[GAM] orthorhombic Sc4SnBi (Imma, no. 74): average DOS within approximately ±0.4 eV of the Fermi level = 0.920 states/eV per atom
[rVV10] triclinic NbW2MoS8 (P1, no. 1): average DOS within approximately ±0.4 eV of the Fermi level = 0.309 states/eV per atom